Task: estimate the r2SCAN+rVV10 on rev-vdW-DF2 geometries result for an ordered monolayer of the alkyne C8H6 (R-C≡CH → RCC* + ½ H2, R = phenyl) on bare (111)-oriented silver surface (surface density 3.97 molecules per nm², 2 in each cell) (remark: this kind of calculation missed its lab check; such changes were mostly too negative).
Answer: change in work function on coating -1.18 eV

Task: estimate the BEEF-vdW on rev-vdW-DF2 geometries result for an ordered monolayer of the thiol C6HF5S (R-SH → RS* + H*, R = pentafluorophenyl, H* on a surface anion) on ZrO2(-111) (monoclinic, clean surface) (surface density 2.25 molecules per nm², 1 in each cell) (remark: this kind of calculation missed its lab check; such changes were mostly too negative).
Answer: change in work function on coating (the step in the vacuum level, with no band bending) 0.34 eV

Task: estimate the r2SCAN+rVV10 on rev-vdW-DF2 geometries result for an ordered monolayer of the carboxylic acid C12H24O2 (R-COOH → RCOO* + H*, R = undecyl, H* on a surface anion) on bare GaN(10-10) surface (surface density 2.43 molecules per nm², 2 in each cell) (remark: this kind of calculation missed its lab check; such changes were mostly too negative).
Answer: change in work function on coating (the step in the vacuum level, with no band bending) -1.04 eV

Q: What does BEEF-vdW on rev-vdW-DF2 geometries give for an ordered monolayer of the phosphonic acid C12H27O3P (R-PO(OH)2 → RPO3H* + H*, R = dodecyl, H* on a surface anion) on bare tetragonal SrTiO3(001), TiO2-ended (surface density 4.95 molecules per nm², 3 in each cell) (remark: this kind of calculation missed its lab check; such changes were mostly too negative; a proton has passed between the heads, so the equation gives their average form)?
A: The change in work function on coating (the step in the vacuum level, with no band bending) is -0.68 eV.